Simulation summary

SrZn2Si2 (strontium zinc silicide) (I4/mmm, #139), elements: metals | r2SCAN | lowest antisite pair formation energy: 0.83 eV